Formula  Symmetry  Case  Theory  Remark  Result
1:2 ordered perovskite barium magnesium tantalate  -  molybdenum atom occupying a tantalum lattice site (Mo$_{\mathrm{Ta}}$), 1-in-6 replacement  DD-RSH-CAM  doubtful  theoretical widest gap near the Fermi level 3.353 eV
MgLa2Cu4Si3  P-4m2  Hg substituting for Mg, 1 in 4  r²SCAN+SOC  doubtful: it includes the strain energy of another functional's geometry  substitution energy 0.11 eV
Fe1 Pd6 Y1  No. 123  neutral yttrium vacancy defect (Vac$_{\mathrm{Y}}$), 32-atom cell, chemical potentials of the pure elements  r²SCAN+rVV10  -  formation energy 5.22 eV
Ag2 Cd1 S3 Se1 Sn1  No. 8  -  DFT-LDA  -  reflectance at 589 nm 24.84 %; refractive index at 589 nm 2.748; extinction coefficient at 589 nm 0.759; refractive index at 193 nm 2.178; extinction coefficient at 193 nm 1.855
Cu3 Ni1 Te4  No. 215  -  r2SCAN meta-GGA  -  volume 23.9 Å³/atom
Nb6FeSn  Pm-3  Al substituting for Fe, 1 in 4  GGA-PBEsol  -  density of states within about 0.4 eV of the Fermi level 1.003 states/eV per atom; spin polarisation near the Fermi level 7.66 %; largest spin moment on one atom 0.702 μB
N4 O1 Sc6  No. 12  -  GGA-PBEsol  -  bulk modulus 173 GPa
C6 Nb1 Ta4 V1  No. 156  neutral niobium vacancy defect (Va$_{\mathrm{Nb}}$), 48-atom host supercell  r2SCAN meta-GGA  -  density of states within about 0.4 eV of the Fermi level 0.307 states/eV per atom
Sn$_2$S$_3$ (tin sesquisulfide)  -  phosphorus atom occupying a sulfur lattice site (P$_{\mathrm{S}}$) (2-fold site) in a sheet, 1-in-18 replacement  r2SCAN meta-GGA  -  lattice constant a 3.714 Å; lattice constant b 10.66 Å; height between the outermost atoms 3.796 Å; mean distance from the doped site to its 2 nearest neighbours 2.633 Å; change in area per atom 0.055 %
Cr$_2$C (dichromium carbide)  No. 166  -  GGA-PBEsol  -  density of states within about 0.4 eV of the Fermi level 0.872 states/eV per atom
Ta7Cr6  R-3m  -  GGA-PBEsol  -  density of states within about 0.4 eV of the Fermi level 0.863 states/eV per atom; shear modulus (Hill average) 77.02 GPa; Young's modulus (Hill average) 208.5 GPa; elastic constant C11 350.5 GPa; elastic constant C12 188.2 GPa; elastic constant C13 180.4 GPa
Co1 Fe1 Ni4 S8  No. 119  neutral cobalt-on-nickel antisite (Co$_{\mathrm{Ni}}$), 28-atom host supercell  DFT-LDA  -  density of states within about 0.4 eV of the Fermi level 0.554 states/eV per atom